DFT results

Crystal & Case & Method & Remark & O 1s core ionization energy (relative to the vacuum level of the surface with no adsorbate, calibrated using one experimental peak) [eV] & O 1s relative binding energy (substrate line set to zero) [eV] \\
\hline
α-cristobalite SiO2(101) with 4.9 single silanols per nm² & surface O atom (bonded to H and Si, and to Al of the adsorbate; 0.1 Å above the adsorbate-free surface's top heavy atom) beside intact adsorbed Al(NMe2)3, coverage 0.61 per nm² & HSE06 ΔSCF on r2SCAN+rVV10 geometries & its lab check passed, but had no case like this; at best metastable, as a reacted form is lower & 539.97 & 2.02 \\